First-principles data

| Compound | Space group | System | Method | Scalar surface stress ½ Tr f (positive if tensile) [N/m] |
|---|---|---|---|---|
| Ba6BiSe4 (1 0 0) surface | No. 63 | top layer Ba6BiSe4, then Ba6BiSe4 | r2SCAN+rVV10 | 0.3 |
| GdZnGa (10-12) surface | No. 194 | top layer ZnGa, then 2 Gd | r2SCAN meta-GGA | 0.7 |
| C15 CaPt2 (1 0 0) surface | - | top layer half a layer of Pt, then Ca | r2SCAN meta-GGA | 1.6 |
| Hf2ZrN2 (01-15) surface | No. 166 | top layer Hf, then N | r2SCAN meta-GGA | 2.5 |
| Pd2B (1 0 0) surface | No. 58 | top layer half a layer of Pd, then B, 2 Pd and B | r2SCAN meta-GGA | 1.4 |
| double perovskite La2MgRhO6 (1 1 1) surface | - | top layer 4 O, then O | r2SCAN meta-GGA | 0.8 |
| SrS2 (1 0 0) surface | No. 140 | top layer S, then Sr | r2SCAN meta-GGA | 0.8 |
| NbCo2B (0 1 1) surface | No. 14 | top layer B, then Co | r2SCAN meta-GGA | 2.3 |
| HgCd4O5 | C2/m | (010) surface, ending in HgCd4O5 over HgCd4O5 | r2SCAN meta-GGA | 0.4 |
| Hf2CN (0001) surface | No. 166 | top layer half a layer of N, then Hf | r2SCAN meta-GGA | -1.0 |
| Cs4MnAs2S8 (0 0 1) surface | No. 2 | top layer Cs, then 2 S | r2SCAN+rVV10 | 0.2 |
| Ta4Nb3 (10-11) surface | No. 166 | top layer half a layer of Nb, then Nb and Ta | r2SCAN meta-GGA | 1.4 |
| YbRh2Ge2 (1 0 3) surface | No. 139 | top layer Rh, then Ge | r2SCAN meta-GGA | -0.1 |
| Ag6BiF12 | P-1 | (001) surface, ending in F over Ag and F | r2SCAN meta-GGA | -0.7 |
| Na4CdP2 (0001) surface | No. 166 | top layer Na, then P | r2SCAN+rVV10 | 0.3 |
| Tl3PS4 | Pnma | (001) surface, ending in S over 2 Tl | r2SCAN+rVV10 | 0.3 |